Computed values

[r2SCAN meta-GGA] low-density amorphous InGaZnO4 (4.75 g/cm³), O atom (bonded to 2 In and 1 Ga; 3.63 Å from the defect) at an O vacancy (charge +2; the missing O was bonded to 2 In and 1 Zn; nearest metals In at 2.5 Å, Zn at 2.6 Å, In at 2.7 Å, Ga at 3.3 Å and Ga at 3.6 Å) (remark: such values missed their lab check; a learned potential made the glass; the structure isn't a minimum in HSE06; includes a lasting rearrangement of the glass): oxygen-17 quadrupolar coupling C_Q = -5.81 MHz, EFG asymmetry parameter η = 0.51